crystal  space group  functional  wavenumber of the lowest-lying optical phonon at the Brillouin zone centre (negative if imaginary) [1/cm]
SrSi2  P4132  DFT-PBE  61.80